First-principles data

| compound | symmetry | case | functional | remark | classical migration barrier in the [001] direction (no zero-point correction) [eV] | diffusion barrier along [001] with r2SCAN zero-point correction [eV] |
|---|---|---|---|---|---|---|
| CuAl2 | I4/mcm | Ar migration by the interstitial mechanism | RPBE on rescaled r2SCAN geometries | not checked against measurements; the small cell strains the interstitial, raising its energy; the small cell strains the saddle, raising its energy | 0.18 | 0.17 |